Simulation summary

DFT-r2SCAN run on a-InGaZnO4 (cooling rate 270 K/ps), O atom (bonded to 2 In, 1 Ga and 1 Zn at 1.83 to 2.27 Å), defect-free, quenched sample 6 (remark: such values missed their lab check; a learned potential made the glass) finished: quadrupole coupling C_Q of ¹⁷O = -1.54 MHz, field-gradient asymmetry η = 0.85